Simulation summary

(11-20) AlPdMgBa surface in R3m, no. 160, slab thickness = 11.2 Å
functional: r²SCAN
calculated E_gap: 0.00 eV